Simulation summary

When the (010) InGaAlAs3 surface (Imm2, #44) (4.1 Å film) is calculated with PET-OMAD-S+D3(BJ) (machine-learned potential), the surface energy γ is 0.79 J/m².

When the (100) Ti2PtPdSi2 surface (Pmn2_1, #31) (3.8 Å film) is calculated with DFT-PBEsol (remark: doubtful: it includes the strain energy of another functional's geometry), the surface energy γ is 2.39 J/m².

We ran PET-OMAD-S (machine-learned potential) on the (110) ScPdZnAl surface (F-43m, #216) (4.5 Å film) and found that its surface energy γ is 1.26 J/m².

We ran DFT (LDA) on the (11-20) TaWN2 surface (P3m1, #156) (9.0 Å film) and found that its surface energy γ is 1.54 J/m².

When the (11-20) In3NP2 surface (P3m1, #156) (5.9 Å film) is calculated with r2SCAN+D4, the surface energy γ is 0.78 J/m².

Measurements on Pb (fcc, Fm-3m) find a mean surface energy of 0.61 J/m² (value for 0 K). When the (0001) hcp Pb surface (8.8 Å film) is calculated with LDA (VWN) (remark: doubtful: it includes the strain energy of another functional's geometry), the surface energy γ is 0.54 J/m².

We ran revPBE on the (001) rutile VO2 surface (7.0 Å film) (remark: doubtful: it includes the strain energy of another functional's geometry) and found that its surface energy γ is 1.08 J/m².

When the (010) Nb2WMo surface (Cmmm, #65) (9.1 Å film) is calculated with DFT-PBE (remark: doubtful: it includes the strain energy of another functional's geometry), the surface energy γ is 2.53 J/m².

In the lab, SiO2 (amorphous) shows a mean surface energy of 0.259 J/m² (296 K, heat of solution). We ran MACE-MPA-0 (machine-learned potential) on the (110) α-cristobalite SiO2 surface (10.5 Å film) and found that its surface energy γ is 2.92 J/m².

When the (110) HfZrC2 surface (P4/mmm, #123) (9.3 Å film) is calculated with revPBE (remark: doubtful: it includes the strain energy of another functional's geometry), the surface energy γ is 1.52 J/m².

When the (010) InGa3P2As2 surface (Cm, #8) (10.0 Å film) is calculated with DFT-PBEsol, the surface energy γ is 0.72 J/m².

When the (11-20) Ga2SbBi surface (R3m, #160) (4.5 Å film) is calculated with PET-OMat-S (machine-learned potential), the surface energy γ is 0.31 J/m².

When the (100) surface of Sr2TiSnO6 (I4/m) (5.6 Å film) is calculated with rigid-ion Morse (force field) (remark: doubtful), the surface energy γ is 1.43 J/m².

We ran DFT-PBEsol on the (100) surface of Ru3Ga (I4/mmm) (7.4 Å film) and found that its surface energy γ is 2.69 J/m².

We ran WC on the (100) Pb2SSe surface (Pmmn, #59) (8.6 Å film) (remark: doubtful: it includes the strain energy of another functional's geometry) and found that its surface energy γ is 0.36 J/m².

When the (11-20) Sn2Si3C2Ge3 surface (R3m, #160) (3.7 Å film) is calculated with vdW-DF-C09 (remark: doubtful: it includes the strain energy of another functional's geometry), the surface energy γ is 0.70 J/m².

When the (001) surface of WMo (P21/m) (20.7 Å film) is calculated with DFT-PBE, the surface energy γ is 2.99 J/m².

When the (11-20) surface of HCdOCl (P63mc) (7.3 Å film) is calculated with DFT-PBEsol, the surface energy γ is 0.40 J/m².

When the (100) Fe4Ni surface (C2/m, #12) (17.2 Å film) is calculated with DFT-PBEsol, the surface energy γ is 3.15 J/m².

We ran PET-OMat-S (machine-learned potential) on the (110) surface of V5S4 (I4/m) (18.8 Å film) and found that its surface energy γ is 0.74 J/m².

When the (11-20) Au3AgIn surface (P3m1, #156) (9.2 Å film) is calculated with DFT-r2SCAN (remark: doubtful: it includes the strain energy of another functional's geometry), the surface energy γ is 0.76 J/m².

We ran PET-OMat-S (machine-learned potential) on the (0001) surface of LiAg2 (P-3m1) (13.6 Å film) and found that its surface energy γ is 0.53 J/m².

When the (010) ScInN2 surface (C2/m, #12) (4.9 Å film) is calculated with SevenNet-l3i5 (machine-learned potential), the surface energy γ is 1.91 J/m².

We ran SevenNet-0 (machine-learned potential) on the (100) surface of TiIrO4 (Cmmm) (12.8 Å film) and found that its surface energy γ is 0.65 J/m².

We ran DFT-PBE on the (001) WPdSi surface (Pnma, #62) (3.7 Å film) and found that its surface energy γ is 1.69 J/m².

We ran DFT-PBEsol on the (11-20) Ga2NAs surface (R3m, #160) (3.6 Å film) and found that its surface energy γ is 0.29 J/m².

We ran SevenNet-0 (machine-learned potential) on the (010) Be3Zn3S4Se2 surface (Cm, #8) (16.8 Å film) and found that its surface energy γ is 0.38 J/m².

When the (010) BiSbSeTe2 surface (Cm, #8) (6.4 Å film) is calculated with LAK (remark: doubtful: it includes the strain energy of another functional's geometry), the surface energy γ is 0.31 J/m².

We ran PET-MAD-S 1.6 (machine-learned potential) on the (010) W2SiGe3 surface (Amm2, #38) (4.7 Å film) and found that its surface energy γ is 1.70 J/m².

When the (110) surface of TaNbC2 (P4/mmm) (6.7 Å film) is calculated with WC (remark: doubtful: it includes the strain energy of another functional's geometry), the surface energy γ is 1.75 J/m².

When the (11-20) surface of Al2PAs (P3m1) (3.9 Å film) is calculated with DFT-PBEsol (remark: doubtful: it includes the strain energy of another functional's geometry), the surface energy γ is 0.72 J/m².

When the (11-20) C2Si surface (P3m1, #156) (4.4 Å film) is calculated with non-SCC DFTB (tight binding), the surface energy γ is 2.28 J/m².